Computed values

Au₃Pd₄Y in Pmma by r²SCAN => net moment 0.00 μB per atom
CaY2O4 in Pnma, (001) surface by r²SCAN => surface energy 0.92 J/m²